Computed values

TiN(111), with a full layer of O in the places of the next N, and H on one O in three, carrying the product of O-H* + Ru(tmm)(CO)3 → O-Ru(CO)3(tmm·H)*, reaction Ru(CO)3(tmm·H)* + H2 → RuH(CO)3(tmm·H)* + H* (with that H on an atom that held the fragment), 0.93 nm² cell by RPBE//r2SCAN+rVV10 (remark: not checked against measurements; a product has no bond to the surface, and might desorb; other bonds change too; the precursor's own reaction is doubtful; the reference surface relaxed to a lower form) -> final-state energy with products adsorbed, relative to reactants at infinite separation -0.88 eV
0.50 ML O/Mo(110) in the (2×1) phase (3-fold hollow sites), reaction [C4H9S]* + Ru(tmm)(CO)3 → [C4H9S]Ru(tmm)(CO)2* + CO (Ru(tmm)(CO)3 = tricarbonyl(trimethylenemethane)ruthenium) at a full inhibitor layer of butanethiol (bound by BuSH → C4H9S* + ½ H2; 5.0 per nm²), less one molecule per cell,, 1.82 nm² cell by r2SCAN+rVV10 (remark: not checked against measurements; the reference layer relaxed to a lower form) -> final-state energy with products adsorbed, relative to reactants at infinite separation 1.29 eV, ΔE, separated reactants → separated products 1.25 eV
a-HfO2 with a surface OH coverage of 6.7 per nm², reaction [C4H9S]* + HfCpCl3 → Cl* + [C4H9S]Hf(C5H5)Cl2 (HfCpCl3 = trichloro(cyclopentadienyl)hafnium) at a full inhibitor layer of butanethiol (bound by BuSH + OH* → C4H9S* + H2O; 3.3 per nm²), 1.19 nm² cell by HSE06-D3(BJ)//r2SCAN+rVV10 (remark: not checked against measurements; in the adsorbed product the ligand only bridges to the surface; one patch of a glass that a learned potential made) -> final-state energy with products adsorbed, relative to reactants at infinite separation -0.67 eV
bare Ru(0001), reaction Ru(tmm)(CO)3 → Ru(tmm)(CO)2* + CO* (Ru(tmm)(CO)3 = tricarbonyl(trimethylenemethane)ruthenium) at a full inhibitor layer of butylsilane (bound by SiH3(nBu) → SiC4H10* + H2; 6.3 per nm²), less one molecule per cell,, 1.57 nm² cell by optB88-vdW//r2SCAN+rVV10 (remark: not checked against measurements; a spectator ligand has slipped on or left its metal; other bonds change too; the inhibitors move aside, over an unknown barrier; the reference layer relaxed to a lower form) -> final-state energy with products adsorbed, relative to reactants at infinite separation 2.68 eV
a-SiO2 with a surface OH coverage of 4.1 per nm², reaction [C6H5O3P]H* + MoO2Cl2 → [C6H5O3P]MoO2Cl* + HCl at a full inhibitor layer of phenylphosphonic acid (bound by PhPO3H2 + OH* → PC6H6O3* + H2O; 3.4 per nm²), less one molecule per cell,, 1.45 nm² cell by HSE06-D3(BJ)//r2SCAN+rVV10 (remark: not checked against measurements; a chelated product may be lower; one patch of a glass that a learned potential made; the slab has a lower form) -> final-state energy with products adsorbed, relative to reactants at infinite separation -0.64 eV, ΔE, separated reactants → separated products -0.31 eV
clean W(110), reaction [C2H3O2]* + WF6 → F* + [C2H3O2]WF5* at a full inhibitor layer of acetic acid (bound by AcOH → C2H3O2* + ½ H2; 7.4 per nm²), 1.48 nm² cell by rev-vdW-DF2//r2SCAN+rVV10 (remark: not checked against measurements) -> final-state energy with products adsorbed, relative to reactants at infinite separation 0.50 eV
clean Cu(111), reaction HfI4 → HfI3* + I* at a full inhibitor layer of butylphosphonic acid (bound by BuPO3H2 → PC4H10O3* + ½ H2; 5.4 per nm²), less one molecule per cell,, 1.48 nm² cell by rev-vdW-DF2//r2SCAN+rVV10 (remark: not checked against measurements; the inhibitors move aside, over an unknown barrier; the reference layer relaxed to a lower form) -> final-state energy with products adsorbed, relative to reactants at infinite separation -0.45 eV
a-MoO3 with 4.1 OH/nm² (Mo native oxide model), reaction [C5H4N]H* + Ru(EtCp)2 → [C5H4N]Ru(EtCp)* + EtCpH (Ru(EtCp)2 = bis(ethylcyclopentadienyl)ruthenium) at a full inhibitor layer of pyridine (bound by pyridine → C5H4N* + H*; 2.0 per nm²), 1.46 nm² cell by optB88-vdW//r2SCAN+rVV10 (remark: not checked against measurements; a structure isn't fully relaxed; one patch of a glass that a learned potential made) -> final-state energy with products adsorbed, relative to reactants at infinite separation 0.05 eV